Computed values

Task: estimate the PBEsol result for the (11-20) surface of TiHfCN [R3m] (9.4 Å film).
Answer: density of states within about 0.2 eV of the Fermi level 0.393 states/eV per atom

Task: estimate the PBEsol result for a (001)-oriented surface of AuIn2Sb2 [P2/c, no. 13] (8.6 Å slab).
Answer: density of states within about 0.2 eV of the Fermi level 0.382 states/eV per atom